Calculated properties

Si-substituted Pbca ZrO2 (antipolar orthorhombic), Si/(all cations) = 6.25%, no applied stress, one SQS realization with cell contents Zr30Si2O64 by LDA (remark: not checked against measurements) => energy above the polar orthorhombic phase (Pca2_1) 13.7 meV per formula unit
monoclinic (P21/c) HfO2 with Si on 9.38% of the cation sites, stress-free, one quasi-random Hf29Si3O64 cell by r²SCAN+rVV10 (remark: not checked against measurements; the polar phase is strongly distorted; the monoclinic phase is strongly distorted) => energy above the polar orthorhombic phase (Pca2_1) -34.7 meV per formula unit
non-polar orthorhombic (Pbcn) HfO2 with Ce on 12.5% of the cation sites, with the dopants clustered on neighbouring sites, Hf28Ce4O64 cell at its equilibrium lattice parameters by r²SCAN+rVV10 (remark: not checked against measurements) => energy above the polar orthorhombic phase (Pca2_1) 62.1 meV per formula unit
antipolar orthorhombic (Pbca) ZrO2 with Fe on 6.25% of the cation sites and compensating vacancies on 1.56% of the O sites, stress-free, one quasi-random Zr30Fe2O63 cell by LDA (remark: not checked against measurements) => energy above the polar orthorhombic phase (Pca2_1) -5.1 meV per formula unit
yttrium and niobium co-doped ZrO2, monoclinic P21/c polymorph, 6.25% and 6.25% of cation sites respectively, no applied stress, one SQS realization with cell contents Zr28Y2Nb2O64 by r²SCAN+rVV10 (remark: not checked against measurements) => energy above the polar orthorhombic phase (Pca2_1) -27.4 meV per formula unit
Gd/Ce co-doped Hf0.5Zr0.5O2 (6.25/3.12 cat.%, antipolar o-phase, Pbca) with 1.56% of its O sites vacant for charge balance, no applied stress, one SQS realization with cell contents Zr15Hf14Gd2CeO63 by r²SCAN+rVV10 (remark: not checked against measurements) => energy above the polar orthorhombic phase (Pca2_1) -8.2 meV per formula unit
tetragonal polymorph of HfO2 (P42/nmc) with 50% of its cations replaced by Zr so that one cation plane normal to the polar phase's a axis is filled before the adjacent one is started, Hf16Zr16O64 cell at its equilibrium lattice parameters by GGA-PBEsol (remark: the same calculation in r2SCAN+rVV10 missed its lab check) => energy above the polar orthorhombic phase (Pca2_1) 50.6 meV per formula unit
zirconium-doped HfO2 in the monoclinic P21/c structure (75% of cation sites, layer-by-layer filling of adjoining cation planes perpendicular to the ferroelectric phase's a axis), Zr24Hf8O64 cell at its equilibrium lattice parameters by GGA-PBEsol (remark: not checked against measurements) => energy above the polar orthorhombic phase (Pca2_1) -54.5 meV per formula unit
cerium-doped HfO2, monoclinic P21/c polymorph, 6.25% cation-site doping, no applied stress, one SQS realization with cell contents Hf30Ce2O64 by r²SCAN (remark: not checked against measurements) => energy above the polar orthorhombic phase (Pca2_1) -45.6 meV per formula unit
tetragonal (P42/nmc) ZrO2 with Ta on 3.12% of the cation sites and N on 1.56% of the anion sites, stress-free, one quasi-random Zr31TaO63N cell by LDA (remark: the same calculation in r2SCAN+rVV10 missed its lab check) => energy above the polar orthorhombic phase (Pca2_1) 14.1 meV per formula unit
monoclinic HfO2 (P21/c) with Ca on 3.12% of its metal sites, 1.56% of its O sites vacant as charge compensation and an extra 1.56% vacant without it, no applied stress, one SQS realization with cell contents Hf31CaO62 by r²SCAN (remark: not checked against measurements) => energy above the polar orthorhombic phase (Pca2_1) -49.0 meV per formula unit
O-deficient, N-doped monoclinic ZrO2 (P21/c), 3.12% of anion sites holding N and 1.56% of O sites empty for charge neutrality, Zr32O61N2 cell at its equilibrium lattice parameters by HSE06 on r²SCAN+rVV10 geometries (remark: not checked against measurements) => energy above the polar orthorhombic phase (Pca2_1) -70.0 meV per formula unit